crystal  space group  system  functional  remark  result
MnP-type NiSi  -  P = 2 GPa  r2SCAN  -  maximum distance from Si to its first-shell neighbors 2.636 Å; volume strain εV -1.101 %
IrNi4Pt3Si8  Pm, #6  uniaxial strain ε = +0.8% along [100]  PBEsol  -  maximum distance from Si to its first-shell neighbors 2.859 Å; strain averaged over the two transverse directions -0.230 %
TaTi2PdSi4  Pmmm  at 5 GPa  PBEsol  -  maximum distance from Si to its first-shell neighbors 2.827 Å; volume strain εV -2.999 %
ordered Si1.5Ge1.5N4  Pm, #6  -2.4% biaxial strain parallel to (001)  PBE  -  maximum distance from Si to its first-shell neighbors 1.757 Å; relative change in the (001) interplanar spacing 1.758 %
CGe2Si2Sn  Imm2, #44  +2.4% biaxial strain parallel to (001)  PBEsol  -  maximum distance from Si to its first-shell neighbors 2.375 Å; relative change in the (001) interplanar spacing -2.183 %
PdPtSi2  Pmn21, #31  +0.8% biaxial strain parallel to (100)  PBEsol  -  maximum distance from Si to its first-shell neighbors 2.827 Å; relative change in the (100) interplanar spacing -1.000 %
ordered Sn0.25Ge0.25Si0.5O2  C2, #5  +2.4% biaxial strain parallel to (100)  PBE  -  maximum distance from Si to its first-shell neighbors 1.642 Å; relative change in the (100) interplanar spacing -1.005 %
FeB-type TiSi  Pnma  -3.6% uniaxial strain along [010]  PBE  -  maximum distance from Si to its first-shell neighbors 2.812 Å; strain averaged over the two transverse directions 1.166 %
LaTiFe4Si4  C2/m  +3% uniaxial strain along [010]  PBE  -  maximum distance from Si to its first-shell neighbors 2.473 Å; strain averaged over the two transverse directions -0.960 %
Pb3Si5  Pmm2  -0.5% uniaxial strain along [100]  r2SCAN  -  maximum distance from Si to its first-shell neighbors 2.667 Å; strain averaged over the two transverse directions 0.170 %
Ge2Ni3PdSi2  Pm, #6  uniaxial strain ε = +3% along [001]  PBEsol  -  maximum distance from Si to its first-shell neighbors 2.811 Å; strain averaged over the two transverse directions -1.055 %
gamma-Ca2O4Si  Pnma, #62  -2% biaxial strain parallel to (100)  PBEsol  -  maximum distance from Si to its first-shell neighbors 1.664 Å; relative change in the (100) interplanar spacing 2.182 %
CoPt3Si8  Cmmm, #65  uniaxial strain ε = -1.5% along [001]  PBE  -  maximum distance from Si to its first-shell neighbors 3.088 Å; strain averaged over the two transverse directions 0.541 %
ordered Hf0.25Zr0.25Ti0.5Si2  Cm, #8  +0.8% biaxial strain parallel to (001)  PBE  -  maximum distance from Si to its first-shell neighbors 3.124 Å; relative change in the (001) interplanar spacing -0.554 %
ordered PtSi0.5Ge0.5  Pmc21, #26  uniaxial strain ε = +0.75% along [100]  PBE  -  maximum distance from Si to its first-shell neighbors 3.000 Å; strain averaged over the two transverse directions -0.278 %
ordered SnGe1.5Si0.5N4  C2/m, #12  uniaxial strain ε = +0.8% along [100]  PBEsol  -  maximum distance from Si to its first-shell neighbors 1.980 Å; strain averaged over the two transverse directions -0.166 %
NiPdSi2  Pmn21, #31  -  PBEsol  -  maximum distance from Si to its first-shell neighbors 2.692 Å
GeSiO4  Cmmm  +1% biaxial strain in the (100) plane  PBEsol  -  maximum distance from Si to its first-shell neighbors 1.815 Å; relative change in the (100) interplanar spacing -0.355 %
Ir2NiPtSi4  Pm, #6  uniaxial strain ε = +1.2% along [100]  PBE  -  maximum distance from Si to its first-shell neighbors 2.820 Å; strain averaged over the two transverse directions -0.368 %
Ge2Si2TiV  F222, #22  uniaxial strain ε = +1.6% along [100]  PBE  -  maximum distance from Si to its first-shell neighbors 2.844 Å; strain averaged over the two transverse directions -0.244 %
Co3GeNiSi  Pm, #6  +3% biaxial strain parallel to (010)  PBE  -  maximum distance from Si to its first-shell neighbors 2.835 Å; relative change in the (010) interplanar spacing -2.672 %
Si8CGe7  Amm2  -1% uniaxial strain along [100]  r2SCAN  -  maximum distance from Si to its first-shell neighbors 2.416 Å; strain averaged over the two transverse directions 0.181 %
Ni6GeSi5  Pmm2  -  PBEsol  -  maximum distance from Si to its first-shell neighbors 2.710 Å
orthorhombic tridymite (O2Si)  C2221, #20  +2% biaxial strain parallel to (001)  PBE  -  maximum distance from Si to its first-shell neighbors 1.626 Å; relative change in the (001) interplanar spacing 0.071 %
high-temperature clinoenstatite (MgO3Si)  C2/c, #15  +0.75% biaxial strain parallel to (001)  PBE  -  maximum distance from Si to its first-shell neighbors 1.682 Å; relative change in the (001) interplanar spacing -0.461 %
SiGe  C2/m  -1.5% biaxial strain in the (100) plane  PBE  -  maximum distance from Si to its first-shell neighbors 2.433 Å; relative change in the (100) interplanar spacing 0.738 %
CoNi3Si8  R-3m  -  PBE  doubtful: the result may have an error that comes from the set-up or the analysis  maximum distance from Si to its first-shell neighbors 2.699 Å
HfNiGeSi  Pm  -2.4% biaxial strain in the (001) plane  PBE  -  maximum distance from Si to its first-shell neighbors 2.395 Å; relative change in the (001) interplanar spacing 2.300 %
ZrNiSi2  Pmn21  -  PBE  -  maximum distance from Si to its first-shell neighbors 2.964 Å
GeSi3Ti3W  Pm, #6  -1.2% biaxial strain parallel to (001)  r2SCAN  -  maximum distance from Si to its first-shell neighbors 2.982 Å; relative change in the (001) interplanar spacing 0.855 %
GeSi3C3Sn  Pmm2  +3% uniaxial strain along [100]  PBE  -  maximum distance from Si to its first-shell neighbors 1.951 Å; strain averaged over the two transverse directions -0.676 %
NbWSi4  Amm2  +1.2% biaxial strain in the (010) plane  r2SCAN  -  maximum distance from Si to its first-shell neighbors 3.275 Å; relative change in the (010) interplanar spacing -0.932 %